Computed values

PBEsol ΔSCF on r2SCAN+rVV10 geometries run on bare (110) face of RuAl, surface Al atom (bonded to 6 Ru and 3 Al, and to C of the adsorbate; 0.1 Å below the adsorbate-free surface's top heavy atom) beside intact adsorbed phenol, θ = 1.00 nm⁻² (remark: its lab check passed, but had no case like this; its calibration, in a metal, may not carry over) finished: binding energy of the Al 2p3/2 photoemission line (zero at the Fermi level, calibrated using one measured line) = 72.13 eV
ωB97M-V/SMD//B3LYP-D4 run on reaction of H2PO4⁻ with the SiGe oxide model cluster Si(OH)3-OGe(OH)3 in water that breaks the Si–O bond, 3 extra explicit H2O, [etchant] = 1 M, associative pathway (remark: this method missed its lab check) finished: overall free-energy barrier ΔG‡ (25 °C, largest climb from the reactants or any earlier minimum) = 60.7 kJ mol⁻¹, log10 of the per-bond transition state theory rate in s⁻¹ at 25 °C in 1 M etchant = 2.2, log k_2 (Eyring, per bond, k_2 in M⁻¹ s⁻¹, 25 °C, infinite dilution) = 3.7
r2SCAN molecular dynamics run on a-HfO2 with 6.7 OH per nm², modified by swapping OH for Cl at 1.7 per nm², recoil ejection of Hf from the surface, kick along the outward normal to the Hf atom, which has 6 Hf-O and 1 Hf-Cl bonds to the surface and lies 3.57 Å below the highest atom, 1.19 nm² cell at 0 K, one trajectory after a recoil of 12.68 eV, the departing fragment being the kicked atoms with any ligands that hung on them, less any that have broken away (remark: may be off, as the trajectory didn't conserve energy well; a learned potential made the glass) finished: perpendicular kinetic energy of the ejecting fragment, t = 14.8 fs = 10.19 eV, perpendicular kinetic energy of the ejecting fragment, t = 31.3 fs = 6.20 eV, perpendicular kinetic energy of the ejecting fragment, t = 53.8 fs = 3.03 eV, perpendicular kinetic energy of the ejecting fragment, t = 89.8 fs = 1.12 eV, perpendicular kinetic energy of the ejecting fragment, t = 151.3 fs = 0.31 eV, perpendicular kinetic energy of the ejecting fragment, t = 238.3 fs = 0.60 eV
HSE06 run on substitutional Sn on an Zn site near the amorphous Al2O3/amorphous InGaZn4O7 interface, 1.4 Å into the amorphous InGaZn4O7 from interface 2, at a site bonded to 4 O, Fermi level at the VBM of amorphous InGaZn4O7, against grey Sn and hcp Zn (remark: one site in one model; includes a wider rearrangement of the stack; not converged with the cell's size; a hybrid's energy for a metal is a doubtful reference; not checked against measurements) finished: ΔH_f (q = +2) = -3.13 eV
LAK on r2SCAN geometries run on Ga2O3 in the amorphous state, Ga atom (bonded to 4 O; to 5 O without the defect; 2.49 Å from the defect) at an O vacancy (charge +2; the missing O was bonded to 4 Ga; nearest metals Ga at 2.0 Å, Ga at 2.1 Å, Ga at 2.5 Å, Ga at 2.7 Å and Ga at 3.1 Å) (remark: such values missed their lab check; a learned potential made the glass) finished: C_Q(⁷¹Ga) = 13.9 MHz
r2SCAN+rVV10 run on hydroxylated α-cristobalite SiO2(101) (single silanols, 4.9 OH/nm²), band of the O-H stretch of weakly hydrogen-bonded OH bonded to Hf and Si (one mode per cell) at the reacting site after the step O-HfCl3* + MeOH → O-HfCl2(OMe)* + HCl (earlier: HfCl4 binds at O-H and loses Cl as HCl), 1.6 nm² surface cell (remark: such values missed their lab check in r2SCAN+rVV10; the product may have lower forms; rough for a hydrogen-bonded group) finished: anharmonic frequency (Morse estimate) = 3442 cm-1
HSE06 run on N_O near the Al2O3/Al0.25Ga0.75N(0001) interface, 4.7 Å into amorphous Al2O3 from interface 1 (Ga face, (0001), of Al0.25Ga0.75N), site bonded to 3 Al (remark: one site in one model) finished: spin-only total magnetic moment of the supercell, charge state 0 = 1 μB, shortest interatomic distance from the N atom to a bonded neighbour, Al, charge state 0 = 1.853 angstrom, intrinsic atomic orbital (IAO) partial charge of N in charge state 0 = -0.77 e, largest atomic Hirshfeld spin population, on N, charge state 0 = 0.74 μB
r²SCAN run on O vacancy near the interface of m-HfO2(001) on a-SiO2, 0.8 Å into the monoclinic HfO2 from interface 2, total charge 0, reaction: among the atoms of the O vacancy + H2, a step that forms Hf-H (remark: one path at one site in one model; a more direct path may be much lower; a doubtful saddle; no saddle lies above both ends; not checked against measurements) finished: transition-state energy, E_TS, with the bare neutral site and H2 in the gas phase as the energy zero = -0.43 eV
HSE06 on r2SCAN geometries run on low-density a-InGaZnO4 (ρ = 4.75 g/cm³), H atom (neighbours Zn at 1.62 Å (which has 3 O), In at 1.93 Å (4 O), In at 2.22 Å (3 O); nearest O at 2.50 and 2.55 Å) at an O vacancy holding one H (charge -1; as H on metal; the missing O was bonded to 3 In; nearest metals In at 1.7 Å, In at 1.7 Å, In at 2.2 Å, Zn at 3.1 Å and Zn at 3.3 Å) (remark: such values missed their lab check, which had only other elements; a learned potential made the glass; it may ionize in a larger cell; metals trap two of the electrons, and in HSE06 such forms are almost never as stable as charge +1; the sign means little, as η is near 1) finished: ²H C_Q = -0.052 MHz, electric field gradient asymmetry parameter = 0.95
rev-vdW-DF2 run on H substituted for one N atom 4.8 Å below the N-terminated ε-TaN(10-11) surface (remark: this method missed its lab check on pure metals) finished: substitution energy (H taken from gaseous ½ H2, N returned to gaseous NH3 minus 3/2 H2) = 3.00 eV
r²SCAN run on bare TiN(100), one impact of a neutral 15 eV Ar atom, incident along the normal, aimed at a point 0.1 Å from the highest Ti atom, on a line that passes 0.10 Å from Ti 0.2 Å below the top and 0.10 Å from N 2.2 Å below the top, slab at 0 K, at the moment of the greatest force on the projectile (remark: not checked against measurements; one trajectory, not a mean) finished: system potential energy measured from that of the unperturbed target and the free projectile = 9.86 eV
DD-PBE0 on HSE06 geometries run on periclase (magnesia), substitutional Ag on the Mg site, charge 0, spin 1/2, about D4h symmetry finished: total net spin on silver atoms = 0.53 electrons, total net spin on magnesium atoms = 0.00 electrons, total net spin on oxygen atoms = 0.47 electrons
ωB97X-D3(BJ) run on product complex of the gas-phase ligand exchange MoO2(acac)2 + SiH2Cl2 → MoO2(acac)Cl + SiH2ClOC(CH3)(CHC(CH3)(O)), singlet; acac: acetylacetonate finished: d(Si–O) for the bond formed by the reaction = 1.72 angstrom, Mayer bond order of the Si–O bond formed in the reaction = 1.41
HSE06 run on Cl added to a regular As-As bond near the interface of Al2O3 on the As-terminated (001) face of In0.5Ga0.5As, 1.2 Å inside the In0.5Ga0.5As from interface 1, where its top As-terminated (001) surface meets Al2O3 (remark: one site in one model; the passivant doesn't stay bonded at the defect) finished: spin-only total magnetic moment of the supercell, charge state -1 = 0.00 μB, shortest interatomic distance from the Cl atom to a bonded neighbour, Al, charge state -1 = 2.183 angstrom, intrinsic atomic orbital (IAO) partial charge of Cl in charge state -1 = -0.30 e
LAK on r2SCAN geometries run on amorphous indium-zinc oxide (2:1 In:Zn), O atom (bonded to 2 In and 2 Zn; 4.00 Å from the defect) at interstitial H (charge -1; as a hydroxyl; nearest metals In at 2.6 Å, In at 2.8 Å, In at 2.8 Å, In at 2.8 Å and In at 3.2 Å) (remark: such values missed their lab check; a learned potential made the glass; it may ionize in a larger cell; metals trap two of the electrons, and in HSE06 such forms are almost never as stable as charge +1; includes a lasting rearrangement of the glass) finished: ¹⁷O quadrupolar coupling constant C_Q = 4.69 MHz
B3LYP-D4/C-PCM run on first intermediate in the aqueous cleavage of the Si-Ge bond of SiH(GeH3)(OH)-GeH3 (a cluster model of SiGe) by F⁻ with NH4⁺, 3 further explicit waters, etchant at 1 mol/L, its parts already together, associative path; at this point: adduct finished: silicon–germanium separation along the bond to the leaving group = 2.399 angstrom, silicon–fluorine distance in the new bond = 1.877 angstrom, angle of the new bond relative to the bond to the leaving group = 86 °